- Pd(BF4)F (Cmcm): DFT-r2SCAN magnetic moment 0.00 μB per atom
- CuMnWCl6 (P3): r2SCAN+U (remark: the magnetic order is undecided) largest atomic moment 4.44 μB, magnetisation 0.11 T, lead of parallel spins over the best other order -7 meV per magnetic atom
- Ba3Bi2TeO9 (P-3m1): DFT-HSE06 magnetic moment 0.00 μB per atom
- TaFeCo2 (Fm-3m): DFT-r2SCAN density 11.35 g/cm³, energy above competing phases 58 meV/atom, cohesive energy 5.67 eV/atom, states at Fermi level 0.46 per eV per atom